Simulation summary

Within HSE06, interstitial Ru in wurtzite GaN (P63mc) (charge +1, spin 1/2, about Cs symmetry, nucleus: Ru with 6 N at 2.21 to 2.50 Å and 6 Ga at 2.28 to 2.69 Å, part of the defect and with the most spin) (remark: transition-metal guests' couplings missed their lab check; this charge is never the stable one; the orbital term is left out, and may be large) is found to have a ¹⁰¹Ru A-tensor principal component (smallest in magnitude) of -20.9 MHz, a principal ¹⁰¹Ru hyperfine coupling constant (intermediate in magnitude) of 66.8 MHz, an A(¹⁰¹Ru) principal component of largest magnitude of 76.0 MHz and a core-polarization contribution to the ¹⁰¹Ru Fermi-contact hyperfine term of 19.0 MHz.